First-principles data

We ran HSE06 on V_O–H complex near the a-SiO2/a-InGaZnO4 interface (depth in a-InGaZnO4 = 3.1 Å, relative to interface 2) (remark: one site in one model; the passivant doesn't stay bonded at the defect; its depth differs with its charge; this method missed its lab check) and found that its isotropic In-115 hyperfine coupling of the atom with the most spin (charge state +2) is 3631.0 MHz.
When interstitial H near the interface of Al2O3 on cation-terminated In0.5Ga0.5As(001) (0.1 Å into the amorphous Al2O3 from interface 1, the upper cation-terminated (001) face of In0.5Ga0.5As against Al2O3, bonded to 1 O at charge +1, bonded to 1 O at charge -1) is calculated with HSE06 (remark: one site in one model; the H stays a proton, with its electrons on the stack's own atoms; this method missed its lab check), the isotropic In-115 hyperfine coupling of the atom with the most spin (charge state 0) is 6137.4 MHz.
We ran HSE06 on interstitial-type In defect near the boundary of non-crystalline HfO2 on non-crystalline InGaZn4O7 (2.7 Å into the amorphous HfO2 from interface 1, bonded to 5 O at charge +3, bonded to 2 Hf + 3 O at charge +1) (remark: one site in one model; this method missed its lab check) and found that its isotropic In-115 hyperfine coupling of the atom with the most spin (charge state +2) is 8180.9 MHz.